Compound, Symmetry, Functional, Result
PuCd2AgO6, "R3, #146", r2SCAN, effective mass of electrons in the (001) plane 2.1 m_e
VFeSe2, "P-4m2, #115", r2SCAN+rVV10, principal component of the electric field gradient at the iron site -1.30 ×10²¹ V/m²; Fe quadrupolar asymmetry parameter ηQ 0.00; principal component of the electric field gradient at the vanadium site -0.85 ×10²¹ V/m²; V quadrupolar asymmetry parameter ηQ 0.00; V quadrupolar coupling constant CQ (absolute value) 1.07 MHz; max. NQR freq. (V) 0.228 MHz
Co2Zr4N, "Fd-3m, #227", r2SCAN, net magnetic moment μ 0.00 μ_B/atom
BaSbF7, "P-1, #2", r2SCAN, energy offset between the first and second valence bands 0.15 eV